[GGA-PBE] Al4AsSb3 [#160]: hole effective mass (harmonic mean over directions) = 0.168 m_0
[GGA-PBEsol] Cu2S [P43212], -1% uniaxial strain along [110] (remark: doubtful): hole effective mass (harmonic mean over directions) = 0.944 m_0; vs experimental value: unstrained Cu2S (phase not stated): hole mass 0.7 m_e (300 K)
[PBE+D3(BJ)] W2Se3Te [#11]: hole effective mass (harmonic mean over directions) = 0.975 m_0, relative energy E_rel (reference: Pmn21 ordering) = 0.813 meV atom⁻¹
[GGA-PBE] La2ScNbO7 [#40]: hole effective mass (harmonic mean over directions) = 1.478 m_0
[GGA-PBEsol] 21R-carborundum, ε_biax = +2% in the (0001) plane: hole effective mass (harmonic mean over directions) = 0.505 m_0, strain-induced change in total energy = 14.61 meV atom⁻¹, mean in-plane stress σ_∥ (positive = tensile) = 10.95 GPa; vs experimental value: SiC (6H, P63mc): hole mass 1 m_e (p-type, Hall measurements)
[r2SCAN+rVV10] 2H-YCuO2, 12 GPa (remark: doubtful): hole effective mass (harmonic mean over directions) = 4.610 m_0
[GGA-PBEsol] Zr4HfO10 [#71], 6 GPa (remark: doubtful): hole effective mass (harmonic mean over directions) = 0.707 m_0
[PBE+D3] GeSiC2 [P-4m2], -2.25% biaxial strain in the (001) plane: hole effective mass (harmonic mean over directions) = 0.427 m_0
[LDA] GaAlN2 [#31]: hole effective mass (harmonic mean over directions) = 0.614 m_0
[GGA-PBE] Na12Au2CuAgO8 [Amm2], -3% biaxial strain in the (001) plane, other dimensions held (remark: doubtful): hole effective mass (harmonic mean over directions) = 9.269 m_0
[GGA-PBE] CuAu-ordered AlInAs2 [P-4m2]: hole effective mass (harmonic mean over directions) = 0.122 m_0
[r2SCAN+D3(BJ)-ATM] AlB3N4 [Imm2], at 4 GPa (remark: doubtful): hole effective mass (harmonic mean over directions) = 1.136 m_0
[GGA-PBEsol] ScGeBiSe4, 2D sheet: hole effective mass (harmonic mean over directions) = 0.360 m_0
[LDA] beta-copper monochloride, -0.8% uniaxial strain parallel to [1-100]: hole effective mass (harmonic mean over directions) = 0.707 m_0; vs experimental value: unstrained CuCl (F-43m): hole mass 1.8 m_e (single crystal)
[AM05] Ba3SrTa2O9 [#164], ε_biax = -2% in the (11-20) plane: hole effective mass (harmonic mean over directions) = 1.587 m_0, strain-induced change in total energy = 7.185 meV atom⁻¹, mean in-plane stress σ_∥ (positive = tensile) = -3.894 GPa
[r²SCAN] double perovskite Na2LiAlH6, +1% uniaxial strain parallel to [110] (remark: doubtful): hole effective mass (harmonic mean over directions) = 0.645 m_0
[GGA-PBE] manganese(IV) oxide [#102] (remark: doubtful): hole effective mass (harmonic mean over directions) = 2.118 m_0
[GGA-PBEsol] SrZrO3 [Pnma], +1.5% uniaxial strain along [010], other dimensions held (remark: doubtful): hole effective mass (harmonic mean over directions) = 4.920 m_0
[GGA-PBEsol] H2CdSnO4 [#6], lattice parameters set to H2CdGeO4 values: hole effective mass (harmonic mean over directions) = 1.728 m_0
[GGA-PBE] scandium orthoniobate [#115]: hole effective mass (harmonic mean over directions) = 1.271 m_0
[optB86b-vdW] Sr2ZrSnO6 [#53] (remark: doubtful): hole effective mass (harmonic mean over directions) = 2.092 m_0
[GGA-PBEsol] BaPbZr2O6 [#123], uniaxially strained by +1.6% along [001], zero transverse strain (remark: doubtful): hole effective mass (harmonic mean over directions) = 1.535 m_0
[r²SCAN] MgGeO3 [P4mm], at 0.5 GPa (remark: doubtful): hole effective mass (harmonic mean over directions) = 1.167 m_0
[GLLB-SC] Pb2TiHfO6 [#123], 2 GPa: hole effective mass (harmonic mean over directions) = 0.579 m_0
[vdW-DF-C09] SrPbZrSnO6 [#82] (remark: doubtful): hole effective mass (harmonic mean over directions) = 1.701 m_0
[SCAN] KScSiO4 [P63]: hole effective mass (harmonic mean over directions) = 2.750 m_0
[GGA-PBE] Sc3AlO6 [#8], -1.6% uniaxial strain parallel to [010]: hole effective mass (harmonic mean over directions) = 2.381 m_0, strain-induced change in total energy = 2.672 meV atom⁻¹, tension-positive uniaxial stress = -4.427 GPa
[GGA-PBE] α-trisilicon tetranitride, ε_biax = +2.4% in the (10-10) plane (remark: doubtful): hole effective mass (harmonic mean over directions) = 1.481 m_0
[revPBE+D3(BJ)] paraelectric caesium dihydrogen phosphate, +1.5% equibiaxial strain in (001), other strain components zero (remark: doubtful): hole effective mass (harmonic mean over directions) = 5.958 m_0
[LAK] Sb4Se3Te3, 2D sheet, in-plane strain: +4.5%, biaxial (remark: doubtful): hole effective mass (harmonic mean over directions) = 0.874 m_0
[GGA-PBEsol] ZnHgBr4, sheet, +2.4% biaxial strain in its plane: hole effective mass (harmonic mean over directions) = 0.863 m_0, strain-induced change in total energy = 6.005 meV atom⁻¹, average in-plane stress (tensile positive) = 0.977 N/m
[MS2] rutile SnO2 [P42/mnm]: hole effective mass (harmonic mean over directions) = 1.409 m_0